Computed values

- BiCdS<sub>2</sub>Cl [Pnma]: r2SCAN centroid of the occupied S 3p PDOS (E<sub>VBM</sub> = 0) -1.96 eV, Cl 3p PDOS per atom integrated over occupied states 5.7, centroid of the occupied Cl 3p PDOS (E<sub>VBM</sub> = 0) -2.29 eV